DFT results

formula, space group, method, result
CaAg2SnBr6, "R-3, #148", r2SCAN+rVV10, in-plane electron effective mass m*ab 0.59 m_0; electron mass parallel to the c-axis 2.5 m_0
Zr2IrAu, "P4/mmm, #123", DFT (r2SCAN), spectral width of the hyperbolic regime 0.00 eV; mean imaginary dielectric constant ε₂ due to interband transitions at wavelengths of 800 to 2500 nm 51
BaNb2Xe5F22, "Fmmm, #69", hybrid DFT (HSE06), "calculated smallest direct band-gap energy Eg,dir 4.93 eV; calculated Eg^SOC 4.59 eV; calculated smallest same-k valence-to-conduction gap with SOC 4.72 eV"
Hf5Ga3B, "P6_3/mcm, #193", DFT (r2SCAN), mean atoms-in-molecules (AIM) charge on Hf 1.30 e; mean atoms-in-molecules (AIM) charge on Ga -1.55 e; mean atoms-in-molecules (AIM) charge on B -1.85 e
CsTlTiI6, "P312, #149", r2SCAN+rVV10, average volume per atom 48 Å³ per atom
TiNb2Ge6, "C222, #21", DFT (r2SCAN), modulus of rigidity (G) 115 GPa; Young's modulus 274 GPa; Poisson ratio (ν) 0.19; density 7.71 g/cm3; B 145 GPa; universal anisotropic index 0.10
Cs2CeS2Br2, "I4/mmm, #139", r2SCAN+rVV10 shifted to the HSE06 gap, "calculated blueshift of the absorption onset from the bandgap 0.13 eV; E_onset (direct absorption, α = 10/μm) 2.58 eV; α at 589 nm (direct transitions only) 4.2 per μm; limiting efficiency of a 0.5-micrometre-thick solar cell based on the direct absorption spectrum 29.4 %"
V5W3O20, "P-1, #2", r2SCAN+U, 300 K effective density of valence-band states NV 1e+20 cm^-3; spacing between the uppermost valence band and the next one of like spin 0.01 eV; energy distance to the opposite-spin VBM 1.28 eV
NdZn2, "Imma, #74", DFT (r2SCAN), "plasma energy ħω_p 3.81 eV; rms band velocity at the Fermi level 3.79 ×10⁵ m/s; ρλ 14.1 ×10⁻¹⁶ Ω m²; plasma frequency along the direction where it is lowest 3.50 eV; ωp,max 4.00 eV; resistivity–mean free path product along the best axis 13.0 ×10⁻¹⁶ Ω m²"
hydrodresserite (BaAl2(CO3)2(OH)4·3H2O), -, r2SCAN+rVV10, single-crystal elastic constant C11 152 GPa; single-crystal elastic constant C12 27.7 GPa; single-crystal elastic constant C13 36.8 GPa; single-crystal elastic constant C22 77.8 GPa; single-crystal elastic constant C23 23.6 GPa; single-crystal elastic constant C33 63.5 GPa
Sc4Ag3Au2, "P-3m1, #164", DFT (r2SCAN), spectral width of the hyperbolic regime 0.00 eV; mean imaginary dielectric constant ε₂ due to interband transitions at wavelengths of 800 to 2500 nm 45
C9H11Cl2NO2, "C2/m, #12", r2SCAN+rVV10, single-crystal elastic constant C11 46.7 GPa; single-crystal elastic constant C12 -0.4 GPa; single-crystal elastic constant C13 6.3 GPa; single-crystal elastic constant C22 23.6 GPa; single-crystal elastic constant C23 10.5 GPa; single-crystal elastic constant C33 15.2 GPa
V6WRu, "Amm2, #38", DFT (r2SCAN), net magnetic moment μ 0.1 μB per atom
LaPd2Ag, "Pmmn, #59", DFT (r2SCAN), mean imaginary dielectric constant ε₂ due to interband transitions at wavelengths of 800 to 2500 nm 26
BaLa4S5, "C2/m, #12", r2SCAN+rVV10, incompressibility 77 GPa
Ag7Au5, "Pmm2, #25", DFT (r2SCAN), N(EF) including spin-orbit coupling 0.26 per eV per atom
Sc3CoNi2, "P4/mmm, #123", DFT (r2SCAN), Ni quadrupolar coupling constant CQ (absolute value) 1.44 MHz; maximum nickel nuclear quadrupole resonance (NQR) frequency 0.718 MHz
Ba4PdAg2, "C2/m, #12", DFT (r2SCAN), 5p-projected electron count per Ba site in the occupied bands 6.0; Ba 5p-band center vs. EF (occupied states) -14.41 eV; 4d-projected electron count per Pd site in the occupied bands 9.7; Pd 4d-band center vs. EF (occupied states) -2.87 eV; 4d-projected electron count per Ag site in the occupied bands 9.9; Ag 4d-band center vs. EF (occupied states) -4.92 eV
ScIn3S6, "R3, #146", r2SCAN + spin-orbit coupling, hole-band spin splitting 22 meV; spin-splitting energy ΔE (CB) 0.00 meV
C17H17N3O2, "Pc, #7", r2SCAN+rVV10, formation energy per atom -0.1 eV atom⁻¹
Ba3Ca4Mg, P4/mmm, DFT (r2SCAN), calculated band-gap energy 0.0 eV
NbTeSe2, "P2/m, #10", r2SCAN+rVV10, formation energy per atom -0.7 eV atom⁻¹
Mg2TaNi3Sb3, "Cc, #9", DFT (r2SCAN), hole eff. mass (b direction) 0.65 m_0; m* of holes at 4° from the normal to (100) 0.72 m_0; m* of holes at 4° from the c-axis 0.83 m_0
BaAl4O7, "Pnma, #62", DFT (r2SCAN), minimum Al–O interatomic distance 1.72 Å; minimum Ba–O interatomic distance 2.76 Å
Mg2RhAl, "P4mm, #99", DFT (r2SCAN), DOS at the Fermi level 0.35 per eV per atom
TiVMoPt, "F-43m, #216", DFT (r2SCAN), absolute value of the spin moment μS at the V site (SOC included) 1.09 μB; absolute value of the spin moment μS at the Mo site (SOC included) 0.30 μB; total ms (with SOC) 0.93 μB per formula unit
Ni2TeO6, "P4_2/mnm, #136", hybrid DFT (HSE06), magnitude of the largest Ni magnetic moment within atomic spheres 1.08 μB
Li2HPO3·H2O, "P2_1/c, #14", r2SCAN+rVV10, single-crystal elastic constant C44 14.6 GPa; single-crystal elastic constant C55 13.5 GPa; single-crystal elastic constant C66 33.3 GPa; single-crystal elastic constant C15 -5.1 GPa; single-crystal elastic constant C25 -2.5 GPa; single-crystal elastic constant C35 -6.4 GPa
FeNiPd, "I4mm, #107", DFT (r2SCAN), minimum Fe–Ni interatomic distance 2.48 Å; minimum Ni–Pd interatomic distance 2.65 Å
NbSeBr3, "P2/c, #13", hybrid DFT (HSE06), "calculated smallest direct band-gap energy Eg,dir 1.82 eV; calculated Eg^SOC 1.69 eV"
YScSb2, "Pmmn, #59", r2SCAN+rVV10, R(450 nm) 41 %; R(550 nm) 41 %; R(633 nm) 43 %; R(650 nm) 43 %
NaPtNpO6, P-31c, r2SCAN shifted to the HSE06 gap, "calculated blueshift of the absorption onset from the bandgap 0.29 eV; E_onset (direct absorption, α = 10/μm) 3.05 eV; α at 589 nm (direct transitions only) 0.00 per μm; limiting efficiency of a 0.5-micrometre-thick solar cell based on the direct absorption spectrum 12.7 %"